DFT results

PET-OMAD-S (machine-learned potential) predicts that TiSn3S4Te2Se2 (space group C2/m) has a transverse speed of sound in a polycrystal of 1.830 km/s and an elastic Debye temperature of 207.7 K.

DFT (PBEsol) gives the (010) surface of Sb4S3Te3 (space group C2/m) (6.1 Å film) (remark: doubtful: so small a gap may close between the k-points) a calculated band gap of 0.03 eV.

DFT (r2SCAN) gives a neutral oxygen monovacancy (V_O) (site 1 of 3) in alpha-BiB3O6 (30-atom cell, from the pure elements) (remark: doubtful: it includes the strain energy of another functional's geometry) a defect formation energy of 6.41 eV.

r²SCAN0 gives HgCdSeTe (space group R3m) a calculated widest gap near the Fermi level of 1.333 eV and a calculated gap between filled and empty levels of 1.333 eV.